DFT results

According to r2SCAN+rVV10, BaGa2As2 in P2_1/c has a rms displacement along one axis at 298 K (Ba) of 0.113 Å, a rms displacement along one axis at 298 K (Ga) of 0.100 Å and a rms displacement along one axis at 298 K (As) of 0.098 Å.
According to r2SCAN, Sr2Sn3O8 in P6_3mc has a rms displacement along one axis at 298 K (Sr) of 0.089 Å, a rms displacement along one axis at 298 K (Sn) of 0.074 Å and a rms displacement along one axis at 298 K (O) of 0.092 Å.
At the r2SCAN level, Ca3Sc2(SeO3)6 in R-3c shows a rms displacement along one axis at 298 K (Ca) of 0.099 Å, a rms displacement along one axis at 298 K (Sc) of 0.089 Å, a rms displacement along one axis at 298 K (Se) of 0.094 Å and a rms displacement along one axis at 298 K (O) of 0.110 Å.
At the r2SCAN+rVV10 level, Na2TeBr6 in R-3 shows a rms displacement along one axis at 298 K (Na) of 0.199 Å, a rms displacement along one axis at 298 K (Te) of 0.141 Å and a rms displacement along one axis at 298 K (Br) of 0.172 Å.